Crystal; Method; Remark; Result
isolated Co adatom on one Ru layer pseudomorphic with Mo(110); r²SCAN+rVV10; "the adatom is partly embedded, or the surface buckles under it; probably depends on the cell's size; the added element's arrangement is assumed"; "distance to the nearest Ru atom (at its lowest site) 2.37 Å; height above the clean surface's outermost atom (at its lowest site) 1.20 Å; Bader charge (at its lowest site) 0.11 e; magnitude of its Hirshfeld spin moment (at its lowest site) 2.15 μB"
Ge adatom on bare RuAl(110); rev-vdW-DF2; -; "distance to the nearest Ru atom (at the easiest hop's saddle) 2.26 Å; height above the clean surface's outermost atom (at the easiest hop's saddle) 2.27 Å; Bader charge (at the easiest hop's saddle) 0.30 e; magnitude of its Hirshfeld spin moment (at the easiest hop's saddle) 0.00 μB"